First-principles data

With r2SCAN, we obtain for a silicon interstitial (Si<sub>i</sub>) in beta-Si<sub>3</sub>N<sub>4</sub> (μ<sub>tot</sub>(q = +1) = 1 μB, μ<sub>tot</sub>(q = 0) = 0 μB) (remark: the spin is unsure) a mass-weighted displacement ΔQ between the charge states (+1/0) of 3.32 amu^½ Å and a largest displacement of an atom between the charge states (+1/0) of 0.45 Å. Calculations on the hydrogen–hydrogen complex (H<sub>i</sub>–H<sub>i</sub>) in monoclinic HfO<sub>2</sub> (μ<sub>tot</sub>(q = +2) = 0 μB, μ<sub>tot</sub>(q = +1) = 1 μB) with HISS (remark: one charge is never the lowest (negative U); the pair isn't bound at some charges) yield a mass-weighted displacement ΔQ between the charge states (+2/+1) of 2.39 amu^½ Å and a largest displacement of an atom between the charge states (+2/+1) of 0.19 Å. With DD-r2SCAN, we obtain for nitrogen-site silicon (Si<sub>N</sub>) in wurtzite GaN (P6<sub>3</sub>mc) (spin state with total moment 1 μB for defect charge +2 and 2 μB for defect charge +1, metastable form of the defect at charge +1) (remark: it has rearranged away from the named sites; one charge is never the lowest (negative U); the same atoms are lower as another defect) a mass-weighted displacement ΔQ between the charge states (+2/+1) of 3.18 amu^½ Å and a largest displacement of an atom between the charge states (+2/+1) of 0.33 Å. With DD-r2SCAN, we obtain for an interstitial iridium atom (Ir<sub>i</sub>) in 4H-SiC (P6<sub>3</sub>mc) (μ<sub>tot</sub>(q = 0) = 1 μB, μ<sub>tot</sub>(q = -1) = 0 μB) a mass-weighted displacement ΔQ between the charge states (0/-1) of 2.47 amu^½ Å and a largest displacement of an atom between the charge states (0/-1) of 0.18 Å. With DD-r2SCAN, we obtain for the hydrogen–tin complex (H<sub>i</sub>–Sn<sub>Si</sub>) in diamond cubic Si (μ<sub>tot</sub>(q = 0) = 1 μB, μ<sub>tot</sub>(q = -1) = 0 μB) (remark: one charge is never the lowest (negative U)) a mass-weighted displacement ΔQ between the charge states (0/-1) of 1.58 amu^½ Å and a largest displacement of an atom between the charge states (0/-1) of 0.12 Å. Calculations on the hydrogen–arsenic complex (H<sub>i</sub>–As<sub>Si</sub>) in low quartz (SiO<sub>2</sub>) (spin state with total moment 1 μB for defect charge -1 and 0 μB for defect charge -2, metastable form of the defect at charge -1) with HSE06 (remark: one charge is never the lowest (negative U); the pair isn't bound at some charges) yield a mass-weighted displacement ΔQ between the charge states (-1/-2) of 4.53 amu^½ Å and a largest displacement of an atom between the charge states (-1/-2) of 0.56 Å. With HISS, we obtain for oxygen-site selenium (Se<sub>O</sub>) in monoclinic ZnGaInO<sub>4</sub> (P2/m) (cation-ordered structure, O site coordinated by 1 Ga + 3 In (mean distance 2.15 Å), total magnetic moment 0 μB for q = +4 and 1 μB for q = +3) (remark: it has rearranged away from the named sites; one charge is never the lowest (negative U); an unsure charge correction) a mass-weighted displacement ΔQ between the charge states (+4/+3) of 4.69 amu^½ Å and a largest displacement of an atom between the charge states (+4/+3) of 0.34 Å.